Relaxed structures from a DFT study of interstitial O in InAl3As4 (P-43m)

They can include metastable forms and reference structures, such as a clean host or a free molecule. Learned potentials proposed many of the starting structures, and made any amorphous part.

A periodic cell (Al36As48In12O), relaxed in r2SCAN with forces of up to 0.11 eV/Å left:
97
Lattice="5.7807 11.5614 5.7807 5.7807 5.7807 -11.5614 -5.7807 11.5614 -5.7807" pbc="T T T"
As 1.497 18.845 -15.842
Al 2.853 17.429 -14.355
As 1.487 15.838 -13.066
As 4.25 24.625 -13.085
As 4.289 18.906 -13.025
Al 2.9 8.685 -11.568
In -0.006 11.573 -11.562
In 5.774 11.572 -11.564
Al 2.887 14.456 -11.564
In -0.013 17.354 -11.556
In 5.765 23.134 -11.567
In 5.794 17.367 -11.537
Al 2.888 20.264 -11.53
As 4.28 10.061 -10.059
As 1.509 13.067 -10.052
As -1.508 15.842 -10.051
As 4.28 15.84 -10.068
As 1.51 18.852 -10.051
As 4.278 21.636 -10.041
Al 2.885 5.787 -8.669
Al 5.772 8.668 -8.672
Al 2.875 11.537 -8.672
Al -0.011 14.44 -8.673
Al 5.788 14.452 -8.685
Al 2.894 17.339 -8.677
Al 5.788 20.248 -8.665
Al 2.894 23.131 -8.659
Al 5.771 26.019 -8.689
As 4.259 7.299 -7.283
As 1.466 10.06 -7.266
As 7.284 10.05 -7.29
As -1.516 13.049 -7.28
As 4.276 13.058 -7.322
As 1.504 15.832 -7.301
As 7.285 15.844 -7.293
As 4.273 18.86 -7.301
As 1.502 21.621 -7.287
As 7.29 21.637 -7.284
As 4.271 24.649 -7.288
Al 2.889 2.9 -5.775
Al 2.878 8.688 -5.775
In 5.785 11.576 -5.792
In 0.146 11.73 -5.763
Al -2.889 14.447 -5.78
Al 2.954 14.485 -5.821
Al 8.667 14.453 -5.789
In -0.012 17.342 -5.813
In 5.818 17.391 -5.791
Al 2.883 20.226 -5.786
O -1.801 9.509 -5.355
As 1.486 7.303 -4.28
As 4.282 10.067 -4.286
As 7.296 13.068 -4.276
As -1.501 15.833 -4.289
As 4.339 15.831 -4.338
As 10.044 15.845 -4.282
As 1.494 18.829 -4.3
As 7.306 18.885 -4.265
As 4.271 21.614 -4.287
As 1.633 13.184 -4.232
As -1.161 10.399 -3.958
Al 2.877 17.253 -2.988
Al 0.006 2.891 -2.89
Al 2.87 5.779 -2.903
Al 5.78 8.677 -2.894
Al 2.938 11.581 -2.881
Al 0.013 14.475 -2.887
Al 5.803 14.464 -2.895
Al -2.896 17.326 -2.899
Al -0.049 20.21 -2.946
Al 5.745 20.221 -2.883
Al 2.881 23.081 -2.878
Al 0.111 8.675 -2.766
As 4.231 18.733 -1.645
As 1.411 21.59 -1.585
As 1.501 4.278 -1.5
As -1.512 7.299 -1.52
As 4.256 7.292 -1.531
As 4.302 13.092 -1.498
As 1.502 15.845 -1.5
As 7.286 15.855 -1.493
As 1.581 10.101 -1.439
Al 2.767 20.077 -0.224
Al 2.921 8.67 0.019
In 5.802 11.577 0.012
Al 2.899 14.463 0
In 5.744 17.373 -0.022
In -0.004 23.106 -0.015
As 1.515 7.288 1.501
As 4.273 10.07 1.487
As 1.523 13.089 1.522
As 7.311 13.071 1.527
As 4.286 15.843 1.502
As 1.499 18.855 1.497
Al 2.898 11.559 2.89
Al 2.891 17.345 2.87
As 4.275 13.075 4.271

A periodic cell (Al36As48In12O, charge +2), relaxed in r2SCAN:
97
Lattice="5.7807 11.5614 5.7807 5.7807 5.7807 -11.5614 -5.7807 11.5614 -5.7807" pbc="T T T"
As 1.473 18.824 -15.764
Al 2.877 11.55 -14.424
Al -0.036 14.449 -14.415
Al 2.893 23.088 -14.444
Al 2.858 17.42 -14.29
As 4.228 13.032 -13.009
As 1.444 15.854 -13.019
Al 2.858 14.48 -11.559
In 5.756 5.773 -11.515
In 5.769 11.524 -11.534
In -0.066 17.339 -11.507
In 5.774 17.345 -11.539
Al 2.901 20.248 -11.53
As 1.428 13.078 -10.08
As 4.261 15.824 -10.055
As 1.49 18.845 -10.067
As 4.302 21.643 -10.072
As 4.217 9.988 -10.017
As -1.543 15.804 -10.009
As 7.244 24.608 -10.004
Al 3.15 11.86 -8.963
Al 5.805 14.442 -8.714
Al 2.863 17.329 -8.688
Al 5.767 20.215 -8.704
Al 2.881 23.12 -8.701
Al 5.764 8.652 -8.6
Al -0.029 14.449 -8.621
As 7.325 15.792 -7.357
As 1.436 21.625 -7.383
As 4.208 7.258 -7.282
As 7.281 10.041 -7.268
As -1.54 13.038 -7.278
As 4.309 13.083 -7.255
As 1.49 15.835 -7.283
As 4.246 18.843 -7.329
As 10.05 18.814 -7.272
As 7.256 21.599 -7.305
As 4.237 24.623 -7.28
As 0.749 9.312 -7.027
As -1.074 7.693 -6.475
In 5.775 17.265 -5.925
Al 2.801 20.241 -5.896
In 5.76 11.495 -5.755
Al 2.851 14.443 -5.793
Al 8.661 14.422 -5.795
Al 8.638 20.212 -5.836
In 5.749 23.089 -5.823
Al 2.873 25.985 -5.757
Al 2.752 8.457 -5.711
In -0.125 11.506 -5.733
Al -2.897 14.393 -5.701
In 0.019 17.33 -5.735
In 0.177 5.562 -5.51
Al -3.047 8.885 -5.521
As 7.308 18.738 -4.412
As 4.164 21.617 -4.381
As 4.155 9.992 -4.347
As 1.5 13.006 -4.315
As 7.264 13.052 -4.294
As -1.486 15.811 -4.256
As 4.303 15.809 -4.345
As 10.032 15.802 -4.271
As 1.521 18.886 -4.286
As 1.536 7.181 -4.024
As -1.542 10.118 -4.046
Al 5.525 19.924 -3.324
Al 3.092 17.484 -3.041
Al 5.715 8.641 -2.942
Al 2.866 11.514 -2.898
Al 5.753 14.42 -2.912
Al 0.089 14.496 -2.892
Al 8.647 17.306 -2.904
Al -0.008 20.213 -2.879
Al 2.863 23.1 -2.884
Al -0.013 8.64 -2.759
Al 2.932 5.687 -2.719
O 4.38 18.721 -2.508
As 1.672 15.971 -1.564
As 4.303 7.274 -1.456
As 1.51 10.046 -1.454
As 4.248 13.046 -1.537
As -1.448 13.148 -1.464
As 7.264 15.805 -1.518
As -1.513 18.83 -1.516
As 1.486 21.613 -1.481
As 1.485 4.186 -1.42
Al 2.902 8.647 0.026
In 5.767 11.55 -0.033
Al 2.89 14.449 -0.038
In 0.032 17.334 -0.048
As 1.51 7.243 1.507
As 4.299 10.044 1.499
As 7.265 13.037 1.505
As 1.52 13.073 1.493
As 4.23 15.757 1.575
Al 2.91 11.551 2.857
Al 5.781 14.39 2.929

A periodic cell (Al36As48In12O), relaxed in r2SCAN with forces of up to 0.18 eV/Å left:
97
Lattice="5.7807 11.5614 5.7807 5.7807 5.7807 -11.5614 -5.7807 11.5614 -5.7807" pbc="T T T"
In 0.002 17.343 -17.337
Al 0.001 14.456 -14.45
As 4.264 13.079 -13.067
As 1.498 15.845 -13.064
As 4.278 24.66 -13.059
Al 2.886 14.461 -11.557
In 0.029 17.374 -11.553
Al 2.904 20.245 -11.559
Al -2.825 14.398 -11.498
In 5.779 17.387 -11.531
As 4.281 10.055 -10.074
As 1.499 13.071 -10.063
As 4.277 15.847 -10.057
As -1.493 15.872 -10.052
As 4.291 21.621 -10.054
As 1.533 18.868 -10.038
As 7.305 18.87 -10.028
As 7.295 24.625 -10.044
Al 0.011 8.655 -8.665
Al 5.85 8.738 -8.691
Al 2.883 11.544 -8.693
Al -0.014 14.459 -8.694
Al 5.778 14.454 -8.672
Al 2.905 17.347 -8.66
Al 8.675 17.337 -8.659
Al 0.008 20.241 -8.666
Al 5.784 20.236 -8.653
Al 2.874 23.1 -8.679
Al 3.053 5.923 -8.641
As 4.382 7.419 -7.258
As 1.5 10.056 -7.285
As 7.333 10.089 -7.295
As -1.519 13.08 -7.31
As 4.254 13.057 -7.324
As 7.279 15.838 -7.278
As 1.458 15.852 -7.34
As 4.29 18.847 -7.269
As 1.51 21.611 -7.27
As 7.295 21.614 -7.274
As 4.264 24.618 -7.307
Al 2.787 14.416 -5.881
Al 2.905 8.714 -5.761
In -0.026 11.559 -5.794
In 5.777 11.558 -5.818
Al -2.882 14.461 -5.785
Al 8.65 14.456 -5.762
In 0.014 17.357 -5.777
Al 2.897 20.22 -5.769
Al 8.67 20.214 -5.775
In 5.778 23.12 -5.788
In 5.766 17.303 -5.739
In 0.011 5.916 -5.641
As 4.117 15.787 -4.417
As -1.515 10.05 -4.284
As 4.29 10.08 -4.265
As 1.483 13.05 -4.288
As 7.278 13.031 -4.293
As -4.259 13.074 -4.28
As -1.493 15.847 -4.282
As 10.048 15.848 -4.259
As 1.52 18.845 -4.252
As 7.3 18.826 -4.255
As 4.288 21.608 -4.275
As 1.544 7.394 -4.174
Al 5.582 14.352 -3.09
Al 0.01 2.895 -2.89
Al -2.885 5.768 -2.885
Al 2.897 5.798 -2.866
Al 2.858 11.542 -2.886
Al -2.89 11.559 -2.893
Al -0.001 14.446 -2.898
Al 2.893 17.29 -2.906
Al -2.858 17.366 -2.892
Al 0.011 20.239 -2.884
Al 2.894 23.101 -2.887
Al -0.014 8.725 -2.838
O 6.407 15.682 -2.411
As 1.505 4.286 -1.505
As 4.281 7.308 -1.497
As 1.487 10.083 -1.459
As 4.231 13.042 -1.519
As -1.513 13.075 -1.512
As 1.494 15.83 -1.499
As 4.284 18.813 -1.52
As 1.512 21.614 -1.492
As 7.608 16.181 -1.193
In 0.001 5.8 -0.002
Al 2.893 8.684 0.013
In 5.772 11.566 -0.016
Al 2.893 14.453 -0.008
In 0.001 17.355 0
Al 2.898 20.206 -0.008
As 1.514 7.294 1.511
As 4.284 10.064 1.513
As 7.287 13.05 1.515
As 4.292 15.839 1.494
As 4.282 13.071 4.27

A periodic cell (Al36As48In12O), relaxed in r2SCAN with forces of up to 0.19 eV/Å left:
97
Lattice="5.7807 11.5614 5.7807 5.7807 5.7807 -11.5614 -5.7807 11.5614 -5.7807" pbc="T T T"
As 1.489 18.818 -15.833
Al 2.884 23.116 -14.431
As 1.503 15.822 -13.068
As 4.257 24.64 -13.063
Al 2.885 8.677 -11.558
In 0.083 11.662 -11.604
Al 2.921 14.444 -11.585
In -0.008 17.338 -11.581
Al 2.883 20.218 -11.563
As 4.283 10.058 -10.064
As -1.504 15.826 -10.068
As 4.315 15.799 -10.104
As 1.504 18.826 -10.066
As 4.275 21.612 -10.075
As 1.568 13.102 -10.031
Al 2.882 17.253 -8.752
Al 5.775 8.66 -8.673
Al 2.934 11.564 -8.652
Al 0.006 14.455 -8.675
Al 5.803 14.456 -8.662
Al 8.663 17.332 -8.665
Al 0.016 20.212 -8.661
Al 5.754 20.208 -8.691
Al 2.888 23.087 -8.671
Al 8.654 23.101 -8.685
Al 5.772 26.016 -8.686
Al -2.927 11.659 -8.572
Al 0.152 8.718 -8.521
As 4.241 18.75 -7.419
As 4.26 7.287 -7.293
As 7.272 10.046 -7.281
As 4.293 13.085 -7.276
As 1.499 15.822 -7.289
As 7.279 15.853 -7.259
As 10.04 18.858 -7.298
As 1.508 21.59 -7.279
As 7.257 21.597 -7.293
As 4.258 24.63 -7.308
As 1.633 10.094 -7.162
As -1.493 13.121 -7.234
Al 2.77 19.984 -5.909
In 0.018 11.576 -5.752
In 5.787 11.564 -5.767
Al 2.894 14.454 -5.772
Al 8.661 14.451 -5.769
In -0.089 17.265 -5.804
In 5.747 17.389 -5.785
Al 2.956 8.658 -5.711
Al -2.917 14.454 -5.74
O 3.888 20.533 -4.748
As 1.509 7.271 -4.276
As -1.502 10.052 -4.285
As 7.295 13.062 -4.256
As 4.282 15.846 -4.279
As 10.045 15.846 -4.278
As 1.389 18.75 -4.303
As 7.274 18.88 -4.267
As 4.316 10.055 -4.236
As 1.528 13.072 -4.246
As -1.541 15.802 -4.238
As 4.61 21.944 -3.939
Al 2.883 5.759 -2.896
Al 0.002 8.658 -2.901
Al -2.89 11.544 -2.892
Al 2.905 11.547 -2.872
Al 0.01 14.45 -2.872
Al 5.78 14.451 -2.89
Al 8.653 17.348 -2.898
Al 2.877 17.354 -2.922
Al -0.023 20.208 -2.923
As 4.268 18.891 -1.552
As 1.502 4.263 -1.501
As -1.514 7.266 -1.535
As 4.254 7.278 -1.524
As 1.499 10.046 -1.508
As -1.514 13.064 -1.514
As 4.283 13.065 -1.502
As 1.518 15.847 -1.502
As 7.276 15.844 -1.505
As 1.491 21.596 -1.535
In 0.003 5.79 -0.005
Al 2.886 8.659 -0.004
In 5.786 11.543 0.003
In 0.015 11.577 -0.007
Al 2.896 14.449 -0.003
Al 8.665 14.452 -0.004
In -0.002 17.349 -0.011
In 5.758 17.371 -0.029
Al 2.892 20.234 -0.01
As 1.514 7.28 1.514
As 4.261 10.055 1.498
As 1.52 13.071 1.508
As 7.276 13.077 1.508
As 4.275 15.846 1.488
As 1.504 18.851 1.501
Al 5.766 14.461 2.884
In 5.764 11.551 5.758

A periodic cell (Al18As24In6O, charge +2), relaxed in r2SCAN with forces of up to 0.42 eV/Å left:
49
Lattice="-5.7807 -5.7807 5.7807 -5.7807 5.7807 5.7807 -5.7807 0 -11.5614" pbc="T T T"
As -7.302 1.508 -7.275
As -10.08 4.283 -7.199
Al -8.715 -2.873 -5.822
In -5.792 -0.028 -5.835
Al -8.666 2.879 -5.758
In -11.539 -0.102 -5.685
As -10.109 -4.235 -4.346
As -7.288 -1.524 -4.342
As -10.053 1.485 -4.278
As -13.107 -1.522 -4.206
Al -8.637 -0.007 -2.962
Al -11.605 2.877 -2.991
Al -11.581 -2.913 -2.881
Al -5.741 -2.766 -2.903
Al -3.093 0.049 -2.665
As -7.177 1.458 -1.659
As -10.146 4.357 -1.725
As -7.286 -4.225 -1.621
As -13.113 1.548 -1.563
As -9.984 -1.519 -1.536
As -4.418 -1.483 -1.306
Al -8.509 3.101 -0.523
In -11.764 -0.198 -0.271
Al -8.622 -2.903 -0.011
In -0.088 -0.028 0.043
In -5.893 0.068 0.123
O -7.459 4.286 0.335
As -10.001 -4.351 1.425
As -13.042 -1.495 1.536
As -7.35 -1.502 1.548
As -1.612 -1.534 1.515
As -4.311 1.538 1.541
As -9.5 2.075 1.614
As -7.73 3.821 2.135
Al -11.453 -2.92 2.793
Al -14.487 0.087 2.785
Al -5.867 -2.909 2.921
Al -2.925 0.012 2.908
Al -8.602 0.07 2.936
Al -5.707 2.714 3.139
As -10.038 -1.498 4.219
As -4.321 -1.515 4.242
As -7.351 -4.273 4.339
As -7.309 1.438 4.489
In -11.634 -0.031 5.593
Al -8.705 -2.849 5.822
Al -8.808 2.826 5.879
As -10.246 1.377 7.325
Al -8.746 -0.032 8.686

A periodic cell (Al18As24In6O, charge +2), relaxed in r2SCAN with forces of up to 0.37 eV/Å left:
49
Lattice="-5.7807 -5.7807 5.7807 -5.7807 5.7807 5.7807 -5.7807 0 -11.5614" pbc="T T T"
As -7.274 -1.469 -10.013
Al -8.656 -0.036 -8.605
As -7.281 1.516 -7.297
As -9.957 -1.503 -7.139
In -5.715 0.043 -5.821
Al -8.692 2.873 -5.819
In -11.525 5.74 -5.78
Al -8.568 -2.92 -5.716
In -11.6 -0.046 -5.73
As -10.035 -4.298 -4.3
As -7.206 -1.46 -4.287
As -10.087 1.517 -4.307
Al -8.685 0.008 -2.977
Al -2.864 0.038 -2.975
Al -11.575 -2.939 -2.944
Al -11.552 2.885 -2.883
As -10.074 -1.511 -1.639
As -4.19 -1.542 -1.576
As -7.316 1.546 -1.595
As -13.057 1.489 -1.525
As -10.036 4.277 -1.533
In -5.827 -0.057 -0.283
Al -8.594 -2.846 -0.236
In -11.554 -0.063 -0.074
Al -8.663 2.904 -0.042
O -7.397 -1.678 0.435
As -9.941 -4.174 1.411
As -13.071 -1.528 1.437
As -10.061 1.492 1.411
As -7.285 4.26 1.469
As -4.393 1.376 1.57
As -7.008 -1.196 2.147
Al -11.541 -2.884 2.785
Al -14.442 -0.043 2.829
Al -11.525 2.882 2.821
Al -5.849 2.887 2.909
Al -5.56 -2.986 3.112
Al -8.813 0.243 3.067
As -13.024 1.46 4.154
As -4.285 4.249 4.227
As -7.298 -4.294 4.279
As -10.073 -1.533 4.258
As -7.295 1.576 4.401
Al -8.731 -2.953 5.77
In -11.594 0.025 5.762
Al -8.665 2.959 5.871
As -7.358 -1.569 7.291
As -10.065 1.507 7.276
Al -8.68 -0.007 8.666

A periodic cell (Al18As24In6O, charge +2), relaxed in HSE06 with forces of up to 0.30 eV/Å left:
49
Lattice="-5.7807 -5.7807 5.7807 -5.7807 5.7807 5.7807 -5.7807 0 -11.5614" pbc="T T T"
As -7.354 -1.435 -9.876
Al -8.739 0.085 -8.571
As -7.318 1.51 -7.204
Al -8.729 -2.888 -5.754
In -5.798 -0.023 -5.751
Al -8.79 2.713 -5.673
In -11.413 -0.212 -5.459
As -10.118 -4.341 -4.329
As -7.286 -1.545 -4.277
As -10.035 1.413 -4.025
Al -2.873 -0.004 -2.947
Al -11.563 -2.966 -2.835
Al -8.568 -0.066 -2.78
Al -11.583 2.906 -2.81
As -4.229 -1.576 -1.63
As -7.277 -4.306 -1.543
As -10.028 -1.578 -1.503
As -7.194 1.529 -1.511
As -10.082 4.325 -1.533
As -13.051 1.497 -1.404
In -5.721 -0.092 -0.13
Al -8.703 2.897 -0.114
Al -8.66 -2.958 -0.01
In -11.542 -0.12 -0.003
In -0.131 -0.07 0.018
As -7.234 -1.531 1.413
As -4.227 1.431 1.352
As -10.049 1.49 1.394
As -7.329 4.304 1.356
As -10.063 -4.292 1.495
As -13.148 -1.535 1.456
Al -6.035 2.586 2.437
Al -8.453 0.164 2.686
Al -11.518 -2.831 2.837
Al -11.558 2.808 2.823
Al -5.825 -2.872 2.908
Al -14.463 0.002 2.852
O -7.188 1.395 3.246
As -9.893 -1.363 4.127
As -7.285 -4.306 4.247
As -4.331 -1.494 4.302
As -5.008 3.54 4.529
As -6.821 1.922 5.068
In -11.525 -0.058 5.648
Al -8.706 -2.878 5.658
Al -8.819 3.118 5.964
As -10.156 1.505 7.255
As -7.404 -1.626 7.378
Al -8.38 0.339 8.378

A periodic cell (Al18As24In6O), relaxed in HSE06 with forces of up to 0.35 eV/Å left:
49
Lattice="-5.7807 -5.7807 5.7807 -5.7807 5.7807 5.7807 -5.7807 0 -11.5614" pbc="T T T"
As -7.35 1.413 -7.418
Al -8.84 2.76 -6.013
Al -8.697 -2.859 -5.792
In -5.848 0.043 -5.81
As -10.097 -4.237 -4.296
As -7.315 -1.468 -4.291
As -10.109 1.52 -4.292
Al -11.615 -2.875 -2.882
Al -5.796 -2.827 -2.905
Al -8.717 0.022 -2.914
Al -2.926 0.049 -2.913
Al -11.614 2.908 -2.912
As -7.287 -4.182 -1.467
As -10.099 -1.472 -1.496
As -4.3 -1.454 -1.517
As -13.091 1.514 -1.491
As -7.323 1.539 -1.534
As -10.113 4.32 -1.53
Al -8.659 2.993 -0.051
Al -8.699 -2.822 0.023
In -5.825 0.032 -0.032
In -11.434 0.181 0.001
O -13.409 -2.023 0.415
As -10.108 -4.239 1.477
As -7.3 -1.457 1.506
As -4.326 1.518 1.471
As -9.97 1.655 1.519
As -7.31 4.364 1.453
As -12.756 -1.138 1.806
Al -2.949 -0.053 2.797
Al -5.862 2.92 2.811
Al -5.815 -2.871 2.889
Al -8.673 0.049 2.881
Al -11.482 -2.866 2.996
Al -14.517 0.133 2.971
As -4.391 4.292 4.176
As -7.316 -4.253 4.275
As -4.318 -1.49 4.266
As -10.013 -1.439 4.332
As -7.295 1.528 4.258
Al -8.698 2.905 5.735
In -5.802 -5.768 5.756
Al -8.673 -2.87 5.806
In -5.817 0.012 5.771
In -11.552 0.072 5.784
As -7.308 4.267 7.219
As -7.305 -1.477 7.291
As -10.059 1.555 7.289
Al -8.703 0.011 8.672

A periodic cell (Al18As24In6O, charge -2), relaxed in HSE06 with forces of up to 0.16 eV/Å left:
49
Lattice="-5.7807 -5.7807 5.7807 -5.7807 5.7807 5.7807 -5.7807 0 -11.5614" pbc="T T T"
As -7.354 1.528 -7.269
As -9.956 -1.61 -7.149
In -5.71 0.05 -5.874
In -11.513 -0.042 -5.797
Al -8.706 2.901 -5.739
Al -8.397 -3.154 -5.361
As -10.316 -4.253 -4.264
As -7.278 -1.242 -4.279
As -10.131 1.553 -4.249
Al -11.666 -2.832 -2.855
Al -8.704 0.098 -2.857
Al -5.83 2.903 -2.856
Al -2.985 -0.015 -2.812
Al -11.562 2.974 -2.822
As -4.411 -1.616 -1.599
As -9.947 4.41 -1.615
As -10.041 -1.51 -1.518
As -13.058 1.517 -1.514
As -7.308 1.544 -1.427
As -7.305 -4.25 -1.247
In -11.546 0.001 -0.009
In -5.756 -0.044 -0.037
In -0.124 -0.014 -0.009
Al -8.741 2.969 -0.007
Al -8.707 -2.829 0.111
As -13.065 -1.513 1.498
As -1.571 -1.497 1.547
As -10.036 1.515 1.5
As -4.33 1.509 1.524
As -10.099 -4.25 1.554
As -7.287 -1.437 1.566
O -13.195 1.621 1.636
As -7.342 4.285 1.57
Al -14.197 0.41 2.632
Al -11.975 2.623 2.618
Al -8.675 0.065 2.932
Al -5.827 2.895 2.931
Al -5.771 -2.808 2.97
Al -2.984 -0.02 2.953
As -7.342 -4.236 4.271
As -10.091 -1.464 4.302
As -4.311 4.306 4.307
As -7.299 1.525 4.367
Al -8.716 -2.872 5.811
Al -8.752 2.961 5.781
In -11.565 -0.018 5.896
As -7.342 -1.438 7.285
As -10.089 1.554 7.333
Al -8.702 0.057 8.697

A periodic cell (Al18As24In6O, charge -1, net moment 1 μB), relaxed in HSE06 with forces of up to 0.19 eV/Å left:
49
Lattice="-5.7807 -5.7807 5.7807 -5.7807 5.7807 5.7807 -5.7807 0 -11.5614" pbc="T T T"
As -7.372 1.531 -7.268
As -10.082 4.301 -7.256
As -9.952 -1.605 -7.158
In -5.737 0.038 -5.891
In -11.512 -0.063 -5.783
Al -8.711 2.897 -5.734
Al -8.426 -3.172 -5.366
As -10.34 -4.245 -4.251
As -7.271 -1.247 -4.265
As -10.127 1.539 -4.252
Al -2.916 0.045 -2.907
Al -14.474 0.054 -2.853
Al -8.725 0.088 -2.854
Al -5.837 2.905 -2.865
Al -11.69 -2.827 -2.844
Al -11.55 2.96 -2.831
As -9.957 4.403 -1.613
As -10.056 -1.503 -1.51
As -13.051 1.528 -1.51
As -4.243 -1.462 -1.441
As -7.338 1.557 -1.446
As -7.311 -4.24 -1.244
In -11.556 0.013 0.009
In -5.859 0 0.008
In -0.11 -0.008 -0.019
Al -8.741 2.985 -0.005
Al -8.727 -2.822 0.103
As -10.122 -4.249 1.531
As -13.073 -1.515 1.504
As -1.549 -1.488 1.547
As -4.321 1.502 1.522
As -10.031 1.562 1.544
As -7.317 4.281 1.547
As -7.319 -1.452 1.588
O -13.243 1.577 1.6
Al -14.236 0.388 2.632
Al -12.077 2.555 2.552
Al -2.981 -0.026 2.949
Al -5.815 2.9 2.933
Al -5.758 -2.805 2.97
Al -8.691 0.062 2.953
As -7.336 -4.23 4.271
As -10.097 -1.478 4.295
As -7.272 1.501 4.35
Al -8.719 -2.873 5.803
Al -8.671 2.875 5.84
In -11.548 -0.01 5.876
As -7.357 -1.447 7.29
As -10.089 1.539 7.345

A periodic cell (Al18As24In6O, charge +1, net moment 1 μB), relaxed in HSE06 with forces of up to 0.18 eV/Å left:
49
Lattice="-5.7807 -5.7807 5.7807 -5.7807 5.7807 5.7807 -5.7807 0 -11.5614" pbc="T T T"
As -7.331 1.447 -7.414
Al -8.78 2.829 -6.014
Al -8.705 -2.844 -5.801
In -5.85 0.049 -5.813
As -10.107 -4.236 -4.329
As -7.315 -1.472 -4.302
As -10.073 1.554 -4.327
Al -11.599 2.917 -2.95
Al -11.608 -2.872 -2.919
Al -5.835 -2.825 -2.885
Al -8.701 0.043 -2.95
Al -2.924 0.038 -2.908
As -10.061 -1.497 -1.537
As -4.307 -1.464 -1.533
As -13.123 1.539 -1.534
As -7.322 1.546 -1.542
As -10.109 4.31 -1.536
As -7.3 -4.175 -1.431
In -11.465 0.147 -0.15
Al -8.7 2.944 -0.052
In -5.809 0.029 -0.026
In -0.033 -0.004 -0.041
Al -8.691 -2.806 0.05
O -13.373 -1.939 0.498
As -10.092 -4.249 1.472
As -7.295 -1.445 1.518
As -4.314 1.52 1.476
As -10.065 1.558 1.55
As -7.347 4.305 1.474
As -12.782 -1.148 1.939
Al -2.939 -0.035 2.808
Al -5.848 2.901 2.825
Al -5.808 -2.87 2.886
Al -8.666 0.022 2.915
Al -11.395 -2.907 3.041
Al -14.572 0.218 3.013
As -4.373 4.299 4.168
As -7.313 -4.254 4.262
As -4.309 -1.484 4.254
As -7.305 1.535 4.262
As -9.995 -1.448 4.373
Al -8.714 2.903 5.737
Al -8.645 -2.884 5.822
In -11.589 0.031 5.803
In -5.799 0.026 5.755
As -7.322 4.27 7.22
As -7.29 -1.46 7.282
As -10.086 1.544 7.271
Al -8.718 0.014 8.633

A periodic cell (Al18As24In6O, charge +2), relaxed in DD-RSH-CAM with forces of up to 0.13 eV/Å left:
49
Lattice="-5.7807 -5.7807 5.7807 -5.7807 5.7807 5.7807 -5.7807 0 -11.5614" pbc="T T T"
As -7.359 -1.447 -9.874
Al -8.735 0.086 -8.575
As -7.322 1.511 -7.202
Al -8.731 -2.887 -5.755
In -5.8 -0.026 -5.749
Al -8.793 2.716 -5.673
In -11.421 -0.22 -5.464
As -10.119 -4.335 -4.329
As -7.297 -1.547 -4.272
As -10.033 1.411 -4.027
Al -14.168 0.333 -3.17
Al -2.871 -0.003 -2.953
Al -11.566 -2.967 -2.834
Al -8.564 -0.061 -2.774
Al -11.579 2.904 -2.811
As -4.224 -1.578 -1.642
As -7.279 -4.304 -1.541
As -10.022 -1.583 -1.51
As -7.193 1.542 -1.51
As -10.079 4.327 -1.537
As -13.051 1.502 -1.403
In -5.719 -0.094 -0.135
Al -8.712 2.895 -0.114
Al -8.657 -2.953 -0.007
In -11.538 -0.125 -0.001
In -0.132 -0.074 0.016
As -7.235 -1.527 1.423
As -4.226 1.432 1.35
As -10.047 1.491 1.407
As -7.334 4.296 1.354
As -10.058 -4.288 1.495
As -13.153 -1.535 1.463
Al -6.039 2.578 2.438
Al -8.432 0.185 2.696
Al -11.512 -2.825 2.835
Al -11.563 2.81 2.824
Al -5.824 -2.873 2.909
Al -14.466 0.007 2.853
O -7.181 1.407 3.257
As -9.881 -1.357 4.119
As -7.289 -4.303 4.242
As -4.322 -1.497 4.29
As -5.014 3.522 4.527
As -6.832 1.914 5.046
Al -8.706 -2.875 5.655
In -11.52 -0.061 5.651
Al -8.82 3.113 5.954
As -10.152 1.509 7.26
As -7.417 -1.633 7.388

A periodic cell (Al18As24In6O), relaxed in DD-RSH-CAM with forces of up to 0.28 eV/Å left:
49
Lattice="-5.7807 -5.7807 5.7807 -5.7807 5.7807 5.7807 -5.7807 0 -11.5614" pbc="T T T"
As -7.354 1.417 -7.415
Al -8.826 2.771 -5.998
Al -8.695 -2.866 -5.792
In -5.844 0.048 -5.802
As -10.099 -4.233 -4.294
As -7.323 -1.468 -4.291
As -10.098 1.521 -4.29
Al -11.616 -2.876 -2.882
Al -5.802 -2.826 -2.907
Al -8.714 0.023 -2.906
Al -2.928 0.046 -2.912
Al -11.606 2.91 -2.914
As -7.293 -4.191 -1.479
As -10.101 -1.475 -1.5
As -4.302 -1.458 -1.52
As -13.09 1.521 -1.503
As -7.324 1.543 -1.528
As -10.113 4.319 -1.526
Al -8.698 -2.825 0.015
In -5.826 0.03 -0.026
In -11.441 0.179 0.003
Al -8.667 2.986 -0.044
O -13.418 -2.029 0.437
As -10.096 -4.231 1.484
As -7.307 -1.466 1.511
As -4.323 1.531 1.471
As -9.977 1.651 1.528
As -7.315 4.36 1.453
As -12.78 -1.16 1.787
Al -2.948 -0.046 2.79
Al -5.861 2.924 2.813
Al -5.811 -2.866 2.89
Al -8.673 0.049 2.882
Al -11.487 -2.863 2.995
Al -14.522 0.125 2.962
As -4.38 4.288 4.176
As -7.318 -4.249 4.265
As -4.302 -1.491 4.263
As -10.013 -1.443 4.326
As -7.297 1.534 4.256
Al -8.698 2.909 5.736
In -5.8 -5.767 5.752
Al -8.667 -2.867 5.802
In -5.811 0.013 5.766
In -11.553 0.073 5.784
As -7.306 4.265 7.223
As -7.304 -1.477 7.292
As -10.053 1.561 7.293
Al -8.701 0.013 8.669
